DFT results

Al3InAs4 [P-43m] was studied in DFT (PBEsol), where its static relative permittivity equals 12.8.
Within PET-OMat-S (machine-learned potential), TiNi6Si4 [P-6m2] is found to have a softest optical mode frequency at q = 0 (negative if unstable) of 130.5 cm^-1.